First-principles data

r2SCAN+rVV10 gives the band of the O-H stretch of weakly hydrogen-bonded OH bonded to Si (2 modes per cell) at the reacting site before the step B-O-H* + HfCl4 → B-O-HfCl3* + HCl (earlier: BCl3 binds at O-H and loses Cl as HCl, then H2O replaces the grafted group's Cl with OH, releasing HCl (twice)) on α-cristobalite SiO2(101) with 4.9 single silanols per nm² (1.6 nm² cell) a mean length of the bonds involved in the stretch of 0.965 Å, an interatomic force constant along the bond axis, from the Cartesian Hessian of 48.5 eV/Å² and a H-bond length d(H···O) of 2.45 Å.